Computed values

[r2SCAN+rVV10 on rescaled rev-vdW-DF2 geometries] Mo substituting for one Ni atom at a depth of 0.2 Å in Al/Ni-terminated NiAl(110) (remark: the same calculation in rev-vdW-DF2 missed its lab check on pure metals): substitution energy of Mo for Ni relative to solid Mo and ferromagnetic bulk Ni = 1.87 eV, impurity segregation energy, E(this site) − E(same site type 4.2 Å deep) = 0.03 eV